First-principles data

formula, case, functional, remark, energy relative to 0.75 rock-salt MgO + 0.25 rock-salt SrO [meV per formula unit]
rocksalt MgO with 4 Mg replaced by Sr in a supercell of 16 formula units, "single quasi-random supercell, zero stress", DFT (PBEsol), not checked against measurements, 368.4